non-crystalline Zr₁₂.₈Hf₉.₃Al₈.₂Y₅.₃O₆₄.₄ by r²SCAN+rVV10 (remark: a learned potential made the glass) → minimum thermal conductivity at room temperature (Cahill-Pohl model) 1.0 W m⁻¹ K⁻¹, Cahill-Pohl minimum thermal conductivity at high temperature 1.2 W m⁻¹ K⁻¹, longitudinal sound velocity vl 5.54 km/s, shear-wave velocity VS 2.89 km/s
non-crystalline SiN:H (48 at.% Si, 47 at.% N and 5 at.% H, density 2.860 g/cm³) by r²SCAN+rVV10 (remark: a learned potential made the glass) → minimum thermal conductivity at room temperature (Cahill-Pohl model) 1.5 W m⁻¹ K⁻¹, Cahill-Pohl minimum thermal conductivity at high temperature 2.3 W m⁻¹ K⁻¹, longitudinal sound velocity vl 9.64 km/s, shear-wave velocity VS 5.60 km/s
amorphous Sn56Ga23In21 oxide by r²SCAN+rVV10 (remark: a learned potential made the glass) → minimum thermal conductivity at room temperature (Cahill-Pohl model) 0.94 W m⁻¹ K⁻¹, Cahill-Pohl minimum thermal conductivity at high temperature 1.1 W m⁻¹ K⁻¹, longitudinal sound velocity vl 5.16 km/s, shear-wave velocity VS 2.64 km/s
non-crystalline Al₃₂.₆Si₆.₂O₆₁.₂ by r²SCAN+rVV10 (remark: a learned potential made the glass) → minimum thermal conductivity at room temperature (Cahill-Pohl model) 1.4 W m⁻¹ K⁻¹, Cahill-Pohl minimum thermal conductivity at high temperature 1.8 W m⁻¹ K⁻¹, longitudinal sound velocity vl 7.57 km/s, shear-wave velocity VS 4.21 km/s
non-crystalline Bi₁₄Ta₄.₂Te₁₆.₈O₆₅ by r²SCAN+rVV10 (remark: a learned potential made the glass) → minimum thermal conductivity at room temperature (Cahill-Pohl model) 0.54 W m⁻¹ K⁻¹, Cahill-Pohl minimum thermal conductivity at high temperature 0.56 W m⁻¹ K⁻¹, longitudinal sound velocity vl 3.02 km/s, shear-wave velocity VS 1.66 km/s
amorphous Sb40Se32Te28 by r²SCAN+rVV10 (remark: a learned potential made the glass; its conductivities tend to be high) → minimum thermal conductivity at room temperature (Cahill-Pohl model) 0.24 W m⁻¹ K⁻¹, Cahill-Pohl minimum thermal conductivity at high temperature 0.25 W m⁻¹ K⁻¹, longitudinal sound velocity vl 2.23 km/s, shear-wave velocity VS 1.16 km/s
non-crystalline Si–Mg–O–N (29.3 at.% Si, 13.2 at.% Mg, 28.7 at.% O and 28.7 at.% N) by r²SCAN+rVV10 (remark: a learned potential made the glass) → minimum thermal conductivity at room temperature (Cahill-Pohl model) 1.4 W m⁻¹ K⁻¹, Cahill-Pohl minimum thermal conductivity at high temperature 1.9 W m⁻¹ K⁻¹, longitudinal sound velocity vl 8.08 km/s, shear-wave velocity VS 4.66 km/s
non-crystalline GeAsTe (atomic ratio Ge:As:Te = 24:12:64) by r²SCAN+rVV10 (remark: a learned potential made the glass; its conductivities tend to be high) → minimum thermal conductivity at room temperature (Cahill-Pohl model) 0.25 W m⁻¹ K⁻¹, Cahill-Pohl minimum thermal conductivity at high temperature 0.25 W m⁻¹ K⁻¹, longitudinal sound velocity vl 2.27 km/s, shear-wave velocity VS 1.21 km/s
non-crystalline Hf–Si–Al–O–N (16 at.% Hf, 13.6 at.% Si, 10.4 at.% Al, 30 at.% O and 30 at.% N) by r²SCAN+rVV10 (remark: a learned potential made the glass) → minimum thermal conductivity at room temperature (Cahill-Pohl model) 1.1 W m⁻¹ K⁻¹, Cahill-Pohl minimum thermal conductivity at high temperature 1.3 W m⁻¹ K⁻¹, longitudinal sound velocity vl 5.94 km/s, shear-wave velocity VS 3.22 km/s
non-crystalline Al₂₃.₉Si₁₃.₄O₆₂.₇ by r²SCAN+rVV10 (remark: a learned potential made the glass) → minimum thermal conductivity at room temperature (Cahill-Pohl model) 1.3 W m⁻¹ K⁻¹, Cahill-Pohl minimum thermal conductivity at high temperature 1.6 W m⁻¹ K⁻¹, longitudinal sound velocity vl 6.85 km/s, shear-wave velocity VS 4.01 km/s
amorphous Sb17Ge13Te59Se11 by r²SCAN+rVV10 (remark: a learned potential made the glass; its conductivities tend to be high) → minimum thermal conductivity at room temperature (Cahill-Pohl model) 0.24 W m⁻¹ K⁻¹, Cahill-Pohl minimum thermal conductivity at high temperature 0.25 W m⁻¹ K⁻¹, longitudinal sound velocity vl 2.24 km/s, shear-wave velocity VS 1.20 km/s
amorphous Si59N36H5 at 2.569 g/cm³ by r²SCAN+rVV10 (remark: a learned potential made the glass) → minimum thermal conductivity at room temperature (Cahill-Pohl model) 1.3 W m⁻¹ K⁻¹, Cahill-Pohl minimum thermal conductivity at high temperature 1.8 W m⁻¹ K⁻¹, longitudinal sound velocity vl 8.57 km/s, shear-wave velocity VS 5.01 km/s
amorphous Hf52Si32Sr16 oxide by r²SCAN+rVV10 (remark: a learned potential made the glass) → minimum thermal conductivity at room temperature (Cahill-Pohl model) 0.81 W m⁻¹ K⁻¹, Cahill-Pohl minimum thermal conductivity at high temperature 0.88 W m⁻¹ K⁻¹, longitudinal sound velocity vl 4.37 km/s, shear-wave velocity VS 2.39 km/s
amorphous Ge22Te78 by r²SCAN+rVV10 (remark: a learned potential made the glass; its conductivities tend to be high) → minimum thermal conductivity at room temperature (Cahill-Pohl model) 0.23 W m⁻¹ K⁻¹, Cahill-Pohl minimum thermal conductivity at high temperature 0.23 W m⁻¹ K⁻¹, longitudinal sound velocity vl 2.16 km/s, shear-wave velocity VS 1.17 km/s
non-crystalline Hf–Al–Zr–O–N (19.5 at.% Hf, 11.5 at.% Al, 8.8 at.% Zr, 33.1 at.% O and 27.1 at.% N) by r²SCAN+rVV10 (remark: a learned potential made the glass) → minimum thermal conductivity at room temperature (Cahill-Pohl model) 1.0 W m⁻¹ K⁻¹, Cahill-Pohl minimum thermal conductivity at high temperature 1.2 W m⁻¹ K⁻¹, longitudinal sound velocity vl 5.48 km/s, shear-wave velocity VS 2.88 km/s
non-crystalline SiB₀.₁₇₆ (density 2.456 g/cm³) by r²SCAN+rVV10 (remark: a learned potential made the glass) → minimum thermal conductivity at room temperature (Cahill-Pohl model) 1.1 W m⁻¹ K⁻¹, Cahill-Pohl minimum thermal conductivity at high temperature 1.4 W m⁻¹ K⁻¹, longitudinal sound velocity vl 8.04 km/s, shear-wave velocity VS 4.48 km/s